DFT results

delafossite AgAlO2 (R-3m), neutral Ag vacancy, 28-atom cell; PBEsol; total spin magnetic moment of the cell: 1 μ_B; largest local magnetic moment (spin contribution): 0.091 μ_B
MoCrSi4 (C2/m); LDA; theoretical band-gap energy: 0.00 eV
GeSe2, (110) film, about 7 Å thick, with S for the outermost Se; PBEsol; work function: 4.89 eV
Zr2Ag (I4/mmm), (001) surface, 12.1 Å film; PBE; work function: 3.73 eV